DFT results

compound	symmetry	system	functional	theoretical widest gap near the Fermi level [eV]	theoretical gap between filled and empty levels [eV]
orthorhombic AgAsCaO$_4$	Cmcm	-	HISS	4.019	4.019
monoclinic Pb$_7$S$_3$SeTe$_3$	Cm	-	HSE06 hybrid DFT	0.702	0.702
monoclinic ordered CdS$_{0.125}$Se$_{0.125}$Te$_{0.75}$	Cm	Cd$_{Te}$ (q = 0) center (site 6 of 6), 32-atom supercell	HSE06 hybrid DFT	0.243	0.243
monoclinic B$_2$S$_4$Sr	P2/m	O$_{S}$ center (site 2 of 2), sublattice concentration 1/16	HSE06 hybrid DFT	3.496	3.496
tetragonal H$_5$MgRb$_3$	I4/mcm	-	HSE06 hybrid DFT	4.045	4.045
Cs2NaAlF6	Fm-3m	S substituting for F, 1 in 24	DFT-LDA	3.995	0.000
monoclinic O$_3$Sr$_2$Zn	C2/c	Al$_{Zn}$ center, sublattice concentration 1/4	HSE06 hybrid DFT	3.434	0.000
trigonal B$_2$BaBe$_2$F$_2$O$_6$Zn	P-3	N$_{O}$ center, N doping level: 5.56%	N12	3.350	1.282
ordered Mg$_{0.5}$Zn$_{0.5}$Sn$_2$O$_3$	-	2D slab	DFT-LDA	2.463	2.463
double perovskite Ba2YSbO6	Fm-3m	-	AM05	3.975	3.975
orthorhombic Al$_2$CaTe$_4$	Cccm	Si$_{Al}$ center, sublattice concentration 1/12	HSE06 hybrid DFT	1.544	0.000
rhombohedral LiO$_6$Sr$_3$Ta	R-3c	-	HSE06 hybrid DFT	5.400	5.400